DFT results

the SrSnS$_{3}$ (010) surface (Pnma) (thickness t = 3.9 Å) was studied in PBEsol, where its ionization potential equals 6.5 eV.
the InGaTe$_{2}$ (11$\bar{2}$0) surface (R$\bar{3}$m) (thickness t = 4.2 Å) was studied in PBE, where its ionization potential equals 5.1 eV.
Within PBEsol, the HfZrSe$_{4}$ (100) surface (I$\bar{4}$m2) (thickness t = 10.5 Å) is found to have an ionization potential of 5.8 eV.
Within PBEsol, the bismuth selenoiodide (010) surface (Pnma) (thickness t = 8.5 Å) is found to have an ionization potential of 5.9 eV. In the lab, BiSeI (Pnma) shows an ionisation energy of 6.3 eV (approximate, BiOI contamination on sample surface).